[ωB97M-V//ωB97X-D3(BJ)] the gas-phase dissociative electron attachment e⁻ + ZnHMe → ZnMe + H⁻ (remark: not checked against measurements): minimum energy thermochemically required for the reaction at 0 K = 2.65 eV
[scalar-relativistic PBE0] isolated neutral Al–Cr diatomic system, lowest-energy state found, with respect to the isolated atoms (remark: not checked against measurements): interaction energy at a separation of 1.6 Å = 5.638 eV, interaction energy at a separation of 1.8 Å = 2.242 eV, interaction energy at a separation of 2 Å = 0.495 eV, interaction energy at a separation of 2.2 Å = -0.329 eV, interaction energy at a separation of 2.4 Å = -0.869 eV
[r2SCAN+rVV10] F/NH-terminated amorphous Si₃N₄ (4.3 F nm⁻², 4.3 NH nm⁻²), reaction N-H* + HfCl4 → N-HfCl3* + HCl, simulation cell cross-section 1.16 nm² (remark: not checked against measurements; its edge-sharing tetrahedra may be unusually reactive; one patch of a glass that a learned potential made; the slab has a lower form): reaction energy from the separated reactants to the adsorbed products = 0.03 eV, net reaction energy with reactants and products at infinite separation = 0.36 eV, ΔE_des (gaseous product) = 0.33 eV
[r2SCAN on HSE06 geometries] C in Fd3̄m, N_C–V_C pair, charge -2, spin 1/2, about Cs symmetry, nucleus: C with 4 C at 1.51 to 1.56 Å, 1.51 Å from the atom with the most spin, mean of 2 alike (remark: in a test radical the isotropic part was over 25% off the all-electron value): ¹³C Fermi contact term a = -9.45 MHz, dipolar ¹³C hyperfine coupling constant T (A∥ = a_iso + 2T) = 1.76 MHz
[PBEsol + Boltzmann transport with a constant mean free path] A15 Mo₃Sn, geometry optimized at the r²SCAN level (remark: the same calculation in r2SCAN missed its lab check; the mean Hall coefficient's sign depends on the scattering that is assumed): normal Hall coefficient at 295 K (low field, negative for n-type conduction) = -0.307 ×10⁻¹⁰ m³/C
[PBE0-D3(BJ)//ωB97X-D3(BJ)] gas-phase dissociation SiCpH2 → SiH2 + Cp (remark: not checked against measurements): BDE at 0 K = 2.22 eV
[r2SCAN+rVV10] α-cristobalite SiO2(101) with 4.9 single silanols per nm², surface O atom (bonded to Si, and to Al of the adsorbate; 0.3 Å below the adsorbate-free surface's top heavy atom) beside the adsorbed product of the step O-SiMe3* + Al2Me6 → O-Al2Me5* + SiMe4 (earlier: SiMe3(NMe2) binds at O-H and loses NMe2 as HNMe2), coverage 0.61 per nm² (remark: the product may have lower forms): O–Si bond length = 1.59 Å, O(surface)-Al(adsorbate) bond distance = 1.74 Å
[ωB97M-V//ωB97X-D3(BJ)] gaseous GeCl2(NMe3), name: dichloro(trimethylamine)germanium: ΔE_relax (cation, neutral geometry → cation geometry) = -0.64 eV
[r²SCAN] a-In–Ga–Zn–O with cation ratio In:Ga:Zn = 2:1:2, In atom (neighbours O at 2.07, 2.08, 2.14, 2.27 and 2.29 Å; nearest metal Ga at 3.00 Å; 5.42 Å from the defect) at an O vacancy (charge +1; the missing O was bonded to 2 In, 1 Ga and 1 Zn; nearest metals Ga at 1.8 Å, Zn at 1.9 Å, In at 2.7 Å, In at 2.8 Å and Zn at 3.3 Å) (remark: not checked against measurements; a learned potential made the glass; this method's Ga and In couplings were 30 to 70% too small in two measured radicals; the isotropic part lacks core polarization; this form is never the stable one in HSE06): isotropic part of the ¹¹⁵In hyperfine tensor = 38.3 MHz, A_min(¹¹⁵In) (hyperfine principal value of smallest magnitude) = 37.6 MHz, A_mid(¹¹⁵In) (hyperfine principal value of intermediate magnitude) = 38.2 MHz, strongest principal hyperfine coupling to the indium-115 nucleus = 39.2 MHz
[r2SCAN + T-matrix and Boltzmann transport] bixbyite In₂O₃, P_O, q = +5, P relaxed into a vacancy–P_i-like complex, phonon–electron scattering omitted, n_def = 1 × 10^20 cm^-3 (remark: this method missed its lab check on dopants that give free carriers; the defect's scattering is probably a little low; may not be converged in the phonon mesh; rough, as an atom is too loosely held to be harmonic): lattice thermal conductivity at 300 K with defect scattering from force-constant changes only = 5.52 W/(m·K)
[r2SCAN ΔSCF on r2SCAN+rVV10 geometries] pristine tungsten (110) substrate, S atom (bonded to H and C, and to 2 W of the surface) of intact adsorbed HexSH, surface coverage 0.88 nm⁻² (remark: its lab check passed, but had no case like this; at best metastable, as a reacted form is lower): S 2p3/2 core-level binding energy relative to EF (calibrated against one experimental peak) = 164.10 eV
[rev-vdW-DF2] cyclo[CH2CH2CH2CH2CHCH] adsorbed on Si-terminated C49-TiSi2(021) (axes a < c < b): ΔE_ZPE,ads = 0.02 eV, q_ads (Bader) = -1.13 e, adsorption-induced work function shift Δφ for a surface area of 1.36 nm² per adsorbate = -0.55 eV, wavenumber of the stiffest harmonic adsorbate mode = 2968 cm-1